rev-vdW-DF2//r2SCAN+rVV10 predicts that the reaction O-H* + MoO2Cl2 → O-MoO2Cl* + HCl at a full inhibitor layer of butyltrihydroxysilane (bound by Si(nBu)(OH)3 + H* → SiC4H11O2* + H2O; 2.8 per nm²) on a-SiO2 with an OH site density of 4.1 sites/nm² (surface cell area 1.45 nm²) (remark: not checked against measurements; an unconfirmed saddle; one patch of a glass that a learned potential made; the slab has a lower form) has a transition-state energy (relative to the separated reactants) of 0.55 eV and an activation barrier (from the adsorbed state) of 1.35 eV.